DFT results

Task: estimate the PBEsol+SOC result for monoclinic magnesium aluminum manganese sulfide (Mg2Al2MnS6) (space group #12) (remark: doubtful).
Answer: hole mass (harmonic mean over directions) 1.352 m_e